Calculated properties

crystal; space group; functional; density of states within about 0.2 eV of the Fermi level [states/eV per atom]; energy relative to the P-6m2 structure [meV/atom]
RbKHgSb; No. 164; PBEsol; 0.632; -3.64